Calculated properties

Crystal & System & Method & Remark & Log10 of the uptake rate on WC(0001) over that on SiO2 (150 °C) & Log10 of the uptake rate on WC(0001) over that on SiO2 (250 °C) & Log10 of the uptake rate on WC(0001) over that on SiO2 (350 °C) \\
\hline
bare WC(0001), ending in W versus amorphous SiO2 with 4.1 OH per nm² & initial uptake of tetrakis(ethylmethylamido)hafnium with no inhibitor, precursor at 10 Pa & transition-state theory on r2SCAN+rVV10 (no better than guessing on published processes) & this method missed its lab check on sticking probabilities; first steps on ideal surfaces, not a film's selectivity; one patch of a glass that a learned potential made; the slab has a lower form; this approach missed its lab check on selectivity; uptake on SiO2 may be too high; uptake on WC(0001) may be too high & 0.0 & 0.0 & 0.0 \\